First-principles data

formula	symmetry	system	functional	remark	result
Chevrel LiMo6Se8	-	(10-11)-oriented surface	learned potential, on a structure that it relaxed and DFT didn't	-	adsorption energy of OH by a learned potential, on a structure that it relaxed and DFT didn't 0.284 eV
GaAlO3	#33	(010)-oriented surface	r2SCAN+rVV10	-	ionization potential 7.42 eV
ZrOsAl	#38	-	DFT (r2SCAN)	the magnetic order is undecided	net magnetic moment 0.14 μB per atom
cubic PbTiO3	Pm-3m	-	vdW-DF-cx	-	net magnetic moment 0.00 μB per atom
V6MnGa	P4/mmm	-	DFT (r2SCAN)	-	mean surface energy of the equilibrium shape 2.25 J/m²; flatness of the equilibrium shape 1.06; elongation of the equilibrium shape 1; sphericity of the equilibrium shape 0.96; formation energy of a 5 nm particle 0.122 eV per atom
K3TiS3	#12	-	DFT (r2SCAN)	-	formation energy -1.52 eV per atom
Y2Pt9Ge3	#15	-	DFT (r2SCAN)	-	net magnetic moment 0.00 μB per atom
europium thiosilicate	#11	-	DFT (r2SCAN)	-	calculated band gap 0.28 eV